crystal	symmetry	system	method	remark	result
Nb (niobium)	Im3̄m	lithium substitutional (Li_Nb)	optB86b-vdW on r2SCAN geometries	not checked against measurements	E_sol(Li) vs. bulk Li 1.36 eV
CH3CHOH adsorbed on Rh(111) precovered with 1.9 (EtCp) per nm²	-	1.57 nm² cell	RPBE//rev-vdW-DF2	the same calculation in rev-vdW-DF2 missed its lab check on clean surfaces; the clean surface's cell may differ in width	shift in adsorption energy vs. the clean surface (positive if weaker) -0.10 eV
zinc-blende gallium phosphide	F4̄3m	gold atom occupying a gallium lattice site (Au_Ga), global-minimum configuration found for each charge state	r2SCAN meta-GGA	not checked against measurements	lowest of the three principal elastic dipole components, charge -1, Fermi level pinned to the VBM (positive = lattice dilation) -2.5 eV; middle eigenvalue of the elastic dipole tensor, charge state -1, E_F at the valence band maximum (positive for lattice expansion) 3.2 eV; maximum eigenvalue of the elastic dipole tensor P_ij for q = -1 and E_F = E_VBM (positive = expansive) 3.2 eV
wurtzite aluminum nitride	-	germanium–zirconium defect pair (Ge_Al–Zr_Al), q = +1, S = 1/2, approximate Cs symmetry	r2SCAN on HSE06 geometries	this charge is never the stable one	integrated spin density summed over all Al sites 0.15 electrons; integrated spin density summed over all Ge sites 0.03 electrons; integrated spin density summed over all N sites 0.24 electrons; integrated spin density summed over all Zr sites 0.58 electrons
bixbyite In2O3	Ia-3	Mn on In's site, on the In site with 6 O neighbours at a mean 2.19 Å, net spin 3 μB at charge +1 and 4 μB at charge 0, in a metastable form at charge +1	DD-r2SCAN	-	(+/0) donor level above the valence band 1.79 eV; (+/0) donor level below the conduction band 1.73 eV
transition state of the gas-phase ligand metathesis of RuF₅ with SiH₂I₂ yielding RuF₄I and SiH₂FI	-	quartet path, step 3 of 3	ωB97X-D3(BJ)	-	Ru-F internuclear distance for the bond broken in going from reactants to products 2.18 Å; Ru–F Mayer BO (bond cleaved in the reaction) 0.22; Si-I internuclear distance for the bond broken in going from reactants to products 3.91 Å; Si–I Mayer BO (bond cleaved in the reaction) 0.04; ruthenium–iodine distance for the bond that the reaction forms 3.95 Å; Mayer bond order for the ruthenium–iodine bond established in the course of the reaction 0.03
hydroxylated hexagonal La2O3(0001), with 10.0 OH per nm²	-	reaction OH* + EtSH → SEt* + H2O (surface group's replacement), 1.20 nm² cell	ωB97M-V//r2SCAN+rVV10	not checked against measurements; a barrierless path may exist; a higher saddle may lie on the way; a lower path may exist; the product isn't quite the equation's; the saddle covers only a later part of the step	E_a, largest rise from a local minimum to a saddle point 0.09 eV; transition state energy with respect to the isolated reactants -0.68 eV
amorphous In-Ga-Zn oxide (In:Ga:Zn = 3:1:1)	-	O atom (bonded to 2 In and 1 Zn; 2.22 Å from the defect) at an O vacancy (charge +2; the missing O was bonded to 2 In and 2 Zn; nearest metals Zn at 2.1 Å, In at 2.2 Å, In at 2.4 Å, Zn at 3.1 Å and In at 3.8 Å)	HSE06 on r2SCAN geometries	such values missed their lab check; a learned potential made the glass	¹⁷O NMR quadrupolar coupling parameter C_Q 6.03 MHz
rutile GeO2 (P42/mnm) with F on 2.08% of the O sites (1.5×10²¹ cm⁻³)	-	periodic array of neutral dopants, at the undoped r2SCAN lattice, no spin-orbit coupling	LAK on r2SCAN geometries	not checked against measurements	band velocity at E_F normalised to the undoped value after correction for band folding by the dopant array 0.99; unfolded spectral weight at the Fermi level 97 %; F character of the band at the Fermi surface 1.0 %; projected weight of the undoped band on the atom to be replaced, at the Fermi surface 0.9 %
reaction Ir(MeCp)(chd)* → Ir(MeCp)* + chd* on Ir(211) precovered with 7.7 NH per nm²	-	1.82 nm² cell, chd: 1,3-cyclohexadiene	optB88-vdW//rev-vdW-DF2	the same calculation in rev-vdW-DF2 missed its lab check on clean surfaces' barriers; an adsorbate's ring lies on the surface, and has nearly left its metal; the barrier may be far too high, as the path may not begin at the reactant's lowest pose; a lower path may have been missed; DFT didn't follow the whole path	activation barrier relative to the adsorbed reactant 1.87 eV
ordered Mg₀.₅Zn₀.₅O	Pmc2₁	nitrogen in an interstitial position (Nᵢ), alloy with ordered site occupancies	r2SCAN with HSE06 band edges	a lower state may be missing; such peaks were too low in GaN	luminescence band maximum for radiative capture of a hole by the defect with charge 0 1.40 eV
free-standing Hf₀.₅Zr₀.₅O₂ slab (parent phase: polar orthorhombic Pca21, orientation: (001), cation layers: 6)	-	P along c, Hf/Zr alternating planes, 1×2, +P face capped with 2 OH⁻ and −P face with 2 H⁺, 1×Ba_Hf and 1×V_O per 53 Å² cell, dopants in the topmost cation layer at the OH⁻-capped +P face	r2SCAN+rVV10	this method missed its lab check; includes a lasting rearrangement of the host; includes a rearrangement of a face with the dopants in the middle	energy change on moving Ba out of the middle of the film, negative if favorable -2.374 eV per Ba